tetragonal Ce2Sb(101) slab [I4/mmm], outermost layer Ce, subsurface Ce and Sb | r2SCAN+rVV10 | E_vac − E_F 2.83 eV
tetragonal SrAu2Si2(101) slab [I4/mmm], outermost layer Sr, subsurface Au | r2SCAN | E_vac − E_F 1.90 eV
cubic PdP3(211) slab [Im-3], outermost layer P, subsurface P and P | r2SCAN | E_vac − E_F 5.07 eV
monoclinic LaAu3Ge(001) slab [Cm], outermost layer 2 Au, subsurface Ge | r2SCAN | E_vac − E_F 4.49 eV
orthorhombic Sr4Ti4O11(100) slab [Amm2], outermost layer a half layer of Sr2O, subsurface O | r2SCAN | E_vac − E_F 1.96 eV
TiAl2 [Cmmm], (001) surface, ending in 3 Al over Ti2Al | r2SCAN | E_vac − E_F 4.09 eV
PdAl [P213], (100) surface, ending in PdAl over PdAl | r2SCAN | E_vac − E_F 4.37 eV
cubic BiMn7O12(110) slab [Im-3], outermost layer 2 O, subsurface Mn4O | r2SCAN | E_vac − E_F 5.28 eV
tetragonal Gd5Au2Sb(101) slab [I4/mcm], outermost layer a half layer of Gd, subsurface Gd and Au | r2SCAN | E_vac − E_F 2.90 eV
hexagonal CaZnSn(0001) slab [P6_3/mmc], outermost layer a half layer of Ca, subsurface ZnSn | r2SCAN | E_vac − E_F 1.96 eV
CaBi2 [Cmcm], (010) surface, ending in Bi over Ca | r2SCAN+rVV10 | E_vac − E_F 3.56 eV
tetragonal HfZr2Si2(110) slab [P4/mbm], outermost layer Si, subsurface Zr2Si2 | r2SCAN | E_vac − E_F 4.52 eV
Sc8Se [P-62m], (0001) surface, ending in Sc3Se over 5 Sc | r2SCAN | E_vac − E_F 2.91 eV
cubic NdNi4Cd(111) slab [F-43m], outermost layer a half layer of Cd, subsurface 3 Ni | r2SCAN | E_vac − E_F 4.16 eV
rhombohedral ZnMn4O8(0001) slab [R-3m], outermost layer 4 O, subsurface 4 Mn | r2SCAN | E_vac − E_F 6.61 eV
tetragonal Sc4AsS3(101) slab [I4/mmm], outermost layer ScS, subsurface ScAs | r2SCAN | E_vac − E_F 2.90 eV
ScPd [Pm-3m], (100) surface, ending in half a plane of Pd over Sc | r2SCAN | E_vac − E_F 4.12 eV
rhombohedral SrRu2O8(0001) slab [R-3], outermost layer O, subsurface 3 O | r2SCAN | E_vac − E_F 5.75 eV
hexagonal Zr5CuBi3(10-10) slab [P6_3/mcm], outermost layer Bi, subsurface Zr | r2SCAN | E_vac − E_F 4.01 eV
trigonal La2NiPd3Ga2(0001) slab [P3m1], outermost layer La, subsurface Pd, Ga, Pd, La and Pd | r2SCAN | E_vac − E_F 2.87 eV
IrIn2 [Fddd], (001) surface, ending in 2 In over In | r2SCAN | E_vac − E_F 4.36 eV
cubic LaRu4P12(211) slab [Im-3], outermost layer P, subsurface LaRu2 | r2SCAN | E_vac − E_F 3.97 eV
cubic CePt4In(111) slab [F-43m], outermost layer a half layer of Ce, subsurface Pt | r2SCAN | E_vac − E_F 3.96 eV
monoclinic Sc3Co2Si4(001) slab [C2/m], outermost layer Si, subsurface Sc | r2SCAN | E_vac − E_F 4.68 eV
TbZn3 [Pnma], (100) surface, ending in half a plane of Zn over TbZn | r2SCAN | E_vac − E_F 3.52 eV
monoclinic MnFeSi2(010) slab [P2_1], outermost layer MnSi, subsurface FeSi | r2SCAN | E_vac − E_F 4.43 eV
cubic ScFe4Al(111) slab [F-43m], outermost layer Sc, subsurface 3 Fe | r2SCAN | E_vac − E_F 2.47 eV
orthorhombic CrNiP(210) slab [Pnma], outermost layer P, subsurface Cr | r2SCAN | E_vac − E_F 4.69 eV
monoclinic Sr2RhIrO6(001) slab [C2/m], outermost layer O, subsurface Rh | r2SCAN | E_vac − E_F 5.75 eV
orthorhombic CaIrIn2Ga2(100) slab [Pmma], outermost layer a half layer of In, subsurface CaIrGa | r2SCAN | E_vac − E_F 3.83 eV
tetragonal Ba3Sc2O7(103) slab [I4/mmm], outermost layer a half layer of Ba, subsurface O | r2SCAN | E_vac − E_F 4.73 eV
δ-Ni3Sb(001) slab, outermost layer NiSb, subsurface 2 Ni | r2SCAN | E_vac − E_F 4.67 eV